## PtAg (P-6m2)
BLYP results
basal-plane ρλ: 7.652 10⁻¹⁶ Ω m²
ρλ product along [001]: 14.63 10⁻¹⁶ Ω m²

## CdAu (P63/mmc), with the lattice vectors of AuSn
DFT (PBE) results
basal-plane ρλ: 13.54 10⁻¹⁶ Ω m²
ρλ product along [001]: 14.31 10⁻¹⁶ Ω m²

## CoFe2Pd (P-6m2), with the lattice vectors of MnFe2Co
DFT (PBE) results
basal-plane ρλ: 4.599 10⁻¹⁶ Ω m²
ρλ product along [001]: 9.328 10⁻¹⁶ Ω m²

## NbSiC2 (P3m1)
DFT (PBE) results
basal-plane ρλ: 12.40 10⁻¹⁶ Ω m²
ρλ product along [001]: 8.213 10⁻¹⁶ Ω m²

## Ag2NiRu (R3m), with the lattice vectors of RuNiCu2
DFT (PBE) results
basal-plane ρλ: 6.223 10⁻¹⁶ Ω m²
ρλ product along [001]: 13.46 10⁻¹⁶ Ω m²

## titanium hydride (TiH2) (I4/mmm), with the lattice vectors of ZrH2
DFT (PBEsol) results
basal-plane ρλ: 21.75 10⁻¹⁶ Ω m²
ρλ product along [001]: 18.88 10⁻¹⁶ Ω m²

## ordered Zr0.5Ti0.5N (P-6m2)
DFT (PBEsol) results
basal-plane ρλ: 22.84 10⁻¹⁶ Ω m²
ρλ product along [001]: 8.037 10⁻¹⁶ Ω m²

## tantalum diselenide (TaSe2) (R-3m)
PBE+D3(BJ) results
basal-plane ρλ: 10.73 10⁻¹⁶ Ω m²
ρλ product along [001]: 42.06 10⁻¹⁶ Ω m²
E − E_2H: 21.10 meV per atom